Calculated properties

compound & symmetry & system & theory & remark & E$_{vac}$ − E$_F$ [eV] \\
\hline
Sr$_4$Cu$_2$Al$_3$(010) slab & C2/m, #12 & 4.0 Å film & DFT (LDA) & - & 1.84 \\
AuCu$_2$(001) slab & I4$_1$/amd, #141 & 23.0 Å film & DFT-PBEsol & - & 4.86 \\
Pt$_8$Sn(001) slab & I4/mmm, #139 & 4.0 Å film & r²SCAN+SOC & - & 5.39 \\
TiMo$_4$S$_8$Se$_2$ & - & $\mathrm{Fe_{Mo}}$ defect (site 2 of 4) in a sheet, 1 in 8 & DFT-PBEsol & doubtful & 5.18 \\
IrCo2Ni & P-6m2 & (11-20) surface, 5.2 Å film & hybrid DFT (HSE06) & - & 4.38 \\
Ti2TaAl9 & C2/m & (100) surface, 13.7 Å film & hybrid DFT (HSE06) & - & 4.32 \\
ScMoO$_2$(10$\bar{1}$0) slab & R$\bar{3}$m, #166 & 3.5 Å film & HISS & - & 4.04 \\
MgZr$_2$N(11$\bar{2}$0) slab & R3m, #160 & 9.8 Å film & DFT (r2SCAN) & - & 3.12 \\
MgGa$_5$(100) slab & C2/m, #12 & 9.1 Å film & TASK & - & 3.95 \\
Sc2ZrN3 & P-3m1 & (10-10) surface, 13.8 Å film & HSE12s & - & 3.98 \\
Ca$_5$Au$_4$Ge(110) slab & P4/mmm, #123 & 5.0 Å film & DFT (r2SCAN) & - & 2.61 \\
AgBr$_3$(10$\bar{1}$0) slab & R$\bar{3}$m, #166 & 12.1 Å film & DFT-PBEsol & doubtful & 6.06 \\
Ta2Rh2In & I4/mmm & (001) surface, 8.4 Å film & DFT-PBEsol & - & 4.53 \\
HfNbPd & P4/nmm & (100) surface, 8.5 Å film & DFT (r2SCAN) & - & 3.62 \\
SrGaBi(100) slab & Pnma, #62 & 12.5 Å film & DFT (r2SCAN) & - & 3.91 \\
Cu$_8$Ge(100) slab & I4/mmm, #139 & 15.3 Å film & HSE12s & doubtful & 4.12 \\
MgYPd$_4$Sn$_2$(11$\bar{2}$0) slab & R$\bar{3}$m, #166 & 9.2 Å film & DFT (r2SCAN) & - & 3.89 \\
TiMo2S5Se & - & As substituting for S (site 1 of 5) in a sheet, 1 in 15 & WC & doubtful & 6.04 \\
Hf2TaSSe5 & Cm & sheet, 2 layers & rVV10 & doubtful & 5.08 \\
Sc$_3$SeS$_2$(100) slab & Immm, #71 & 3.7 Å film & HSE12s & - & 2.97 \\
TaCo$_6$Ge$_6$(10$\bar{1}$1) slab & P6/mmm, #191 & 7.5 Å film & DFT-PBEsol & - & 4.91 \\
V$_6$Ga$_2$C(101) slab & I4/mmm, #139 & 17.6 Å film & hybrid DFT (HSE06) & - & 4.25 \\
Li$_2$ZnSi(0001) slab & P6$_3$/mmc, #194 & 8.1 Å film & MS-PBEl & doubtful & 2.08 \\
TaAu$_5$(110) slab & C2/m, #12 & 5.6 Å film & DFT (r2SCAN) & - & 4.84 \\
SrCu2Si2 & I4/mmm & (100) surface, 8.3 Å film & DFT-PBEsol & - & 3.89 \\
MgSc$_3$In$_2$(10$\bar{1}$0) slab & P$\bar{3}$m1, #164 & 8.6 Å film & HISS & - & 3.67 \\
SrAu$_2$AgGe(010) slab & Imm2, #44 & 9.0 Å film & r²SCAN+D3(BJ)-ATM & - & 3.54 \\
Ti$_2$Rh(001) slab & I4/mmm, #139 & 4.8 Å film & DFT-PBEsol & - & 3.82 \\
Hf$_2$Sb(001) slab & I4/mmm, #139 & 18.9 Å film & DFT (r2SCAN) & - & 4.16 \\
Co$_2$PdNi$_2$(10$\bar{1}$1) slab & R$\bar{3}$m, #166 & 6.6 Å film & DFT-PBEsol & - & 4.82 \\
Hf$_2$TiC$_2$(100) slab & C2/m, #12 & 9.5 Å film & hybrid DFT (HSE06) & - & 2.95 \\
PdNiAu$_2$Sn$_6$(010) slab & P2$_1$/c, #14 & 9.6 Å film & r²SCAN+rVV10 & - & 4.32 \\